| Crystal | Case | Theory | Result |
|---|---|---|---|
| gaseous PdS⁺ | quartet, cation of: palladium monosulfide | ωB97X-D3(BJ) | Hirshfeld charge on the Pd atom 0.76 e; Hirshfeld charge on the S atom 0.24 e; Hirshfeld spin population on the Pd atom 1.11; Hirshfeld spin population on the S atom 1.89 |
| gaseous Pd(OAc)2⁻ | doublet, anion of: bis(acetato)palladium | ωB97X-D3(BJ) | Hirshfeld charge on the Pd atom 0.45 e; Hirshfeld charge on each acetato ligand -0.72 e; Hirshfeld spin population on the Pd atom 0.84; Hirshfeld spin population on each acetato ligand 0.08 |
| gaseous PdCl⁻ | singlet, anion of: palladium monochloride | ωB97X-D3(BJ) | Hirshfeld charge on the Pd atom -0.26 e; Hirshfeld charge on the Cl atom -0.74 e |